First-principles data

MnFe6Al5, film with its surfaces parallel to the (010) planes, ~12 Å thick ({110} of the parent cubic lattice), outermost Al replaced by Ga
functional: PBEsol
work function Φ: 4.76 eV

Ti4MoIr5 (P4/mmm, No. 123), (101) surface, d_slab = 8.5 Å
functional: HISS
work function Φ: 3.76 eV

LaRu2SiAs (I4mm), (100) surface, 8.4 Å film
functional: PBEsol
work function Φ: 4.09 eV

LaYPS (R3m, No. 160), (11-20) surface, d_slab = 10.1 Å
functional: PBEsol
work function Φ: 2.82 eV

NiAuSn2 (Pmmn, No. 59), (010) surface, d_slab = 9.0 Å
functional: HSE03
work function Φ: 4.55 eV

Zr2TiVC4 (R3m, No. 160), (11-20) surface, d_slab = 4.7 Å
functional: r2SCAN
work function Φ: 3.72 eV

GdRhSi (Pnma, No. 62), (110) surface, d_slab = 3.7 Å
functional: PBEsol
work function Φ: 3.42 eV

Sr2Pt4Si3 (I-4m2, No. 119), (100) surface, d_slab = 4.1 Å
functional: r2SCAN
work function Φ: 3.70 eV

Al2V2O7 (C2/c, No. 15), (001) surface, d_slab = 9.7 Å
functional: PBEsol
work function Φ: 4.96 eV

TaW2S3Se3 (Cm, No. 8), 2D form, 1L
functional: LDA
remark: doubtful
work function Φ: 5.42 eV

NiS2 (nickel disulfide), iridium incorporated on the nickel sublattice in a sheet, 1 out of 8
functional: r2SCAN+rVV10
work function Φ: 5.40 eV

Cu2MoCl6, neutral copper monovacancy in a sheet, cell size N_atoms = 36
functional: r2SCAN+D3(BJ)
remark: doubtful
work function Φ: 6.17 eV

Nb6WRh (I4/mmm, No. 139), (100) surface, d_slab = 9.1 Å
functional: PBEsol
work function Φ: 4.44 eV

Ta2VRu5 (Pbam, No. 55), (100) surface, d_slab = 8.0 Å
functional: r2SCAN+SOC
work function Φ: 4.16 eV

Hf2PtS3Se3, bismuth incorporated on the selenium sublattice (site 1 of 3) in a sheet, 1 out of 9
functional: r2SCAN
remark: doubtful
work function Φ: 5.01 eV

NbW4 (C2/m), (110) surface, 12.7 Å film
functional: optB88-vdW
work function Φ: 4.67 eV